First-principles data

DFT-r2SCAN run on BaSr2Mn2O6(SeO3) in P21 finished: energy of formation = -2.34 eV/atom
DFT-r2SCAN run on KTa11B4Bi2 in Pmmm finished: bulk modulus = 134 GPa
DFT-r2SCAN run on TaMoGaB3 in Cmcm, (010) surface finished: work function = 4.11 eV
DFT-r2SCAN run on Y6NbO12 in R-3 finished: energy of formation = -3.61 eV/atom
DFT-r2SCAN run on La2Be2O5 in C2/c finished: theoretical band gap = 4.45 eV
r²SCAN+rVV10 run on KTi9SnSb10 in P6/mmm finished: net moment = 0.00 μB/atom
DFT-r2SCAN run on NiPd3Si4 in Pmc21 finished: shear modulus = 72 GPa, Young's modulus = 190 GPa
DFT-HSE06 run on NaBiO3 in R3c finished: theoretical band gap = 1.41 eV; vs experimental value: NaBiO3 (R-3): band gap 2.6 eV
DFT-r2SCAN run on CuGeTeO6 in C2 finished: density = 6.15 g/cm³, energy above competing phases = 40 meV/atom, cohesive energy = 4.19 eV/atom
r²SCAN+rVV10 run on SbB3Se6 in P-1 finished: density = 3.85 g/cm³, energy above competing phases = 59 meV/atom, cohesive energy = 3.94 eV/atom
r²SCAN+rVV10 run on vulcanite CuTe(001) in Pmmn finished: work function = 4.66 eV
optB86b-vdW run on Ga6GeIO13F3 in Cm finished: volume = 10.5 Å³/atom